DFT results

GGA-PBEsol run on Sn4S3Se3Te2 [Pm] (remark: doubtful: it includes the strain energy of another functional's geometry) finished: ΔHf = -0.22 eV atom⁻¹
HSE run on CuNi₃Y₂ [P6₃/mmc], (101̄0) surface plane, film 8.8 angstroms in thickness finished: electronic DOS in a window of about ±0.2 eV centered on the Fermi energy = 0.506 states/eV per atom
r²SCAN+rVV10 run on ReVWMoTe₈ [Cm] finished: average volume per atom = 25.6 Å^3/atom
HSE03+SOC run on CaMgLa2 [P4/mmm], (110) surface, 11.3 Å film finished: computed energy gap = 0.00 eV
r²SCAN+SOC run on Bi₂Ti₂Sr₂OF₂ [I4/mmm], (100) surface plane, film 4.1 angstroms in thickness finished: computed Eg (direct) = 0.229 eV
WC run on In₃Lu₃Te₅Se [Cm] (remark: doubtful: it includes the strain energy of another functional's geometry) finished: ΔHf = -0.95 eV atom⁻¹
SCAN+rVV10 run on PtAu3 [P-6m2] (remark: doubtful: it includes the strain energy of another functional's geometry) finished: ΔHf = 0.05 eV atom⁻¹
HSE run on HfScMg, (100) film, approximately 8 Å thick, with Zn on the outermost Mg sites finished: work function Φ = 3.47 eV
HSE run on MnSc₆As₂ [P6̄2m], (101̄0) surface plane, film 6.2 angstroms in thickness finished: work function Φ = 2.85 eV
LDA run on delafossite PdCoO2 [R-3m], Nb substituting for Co, 25% Nb (remark: doubtful: the average over energy may be far from the value at the Fermi level itself, and can even change the other way) finished: electronic DOS in a window of about ±0.4 eV centered on the Fermi energy = 0.512 states/eV per atom
HSE run on RhFe₅ [C2/m], (100) surface plane, film 17.2 angstroms in thickness finished: work function Φ = 3.69 eV
r²SCAN run on Mn₂TiS₆, sheet finished: unit-cell parameter a = 3.384 angstrom, unit-cell parameter b = 17.45 angstrom, vertical height h between the lowest and highest atoms = 2.795 angstrom
MACE-MPA-0 (machine-learned potential) run on FeMnBaP₂ [I4̄m2], Cl-on-P substitution, on 1 of 10 sublattice sites finished: substitution energy = 1.39 eV
PBEsol+DMFT run on Fe₁₁Si₅ [Pm3̄m], Sb-on-Fe substitution (next to 8 Fe), on 1 of 22 sublattice sites finished: largest persistent d-electron local moment in the paramagnet = 2.409 μB, largest instantaneous d-electron local moment = 2.650 μB
vdW-DF3-opt1 run on RhRuTe₄ [P2₁/c] finished: electronic DOS in a window of about ±0.4 eV centered on the Fermi energy = 0.530 states/eV per atom
r²SCAN run on Au3CuSn4 [P-3m1], neutral Au vacancy (site 3 of 4), 48-atom cell finished: avg. 1NN radial relaxation around the defect (+ outward, − inward) = -0.121 angstrom, greatest distance moved by any host atom = 0.126 angstrom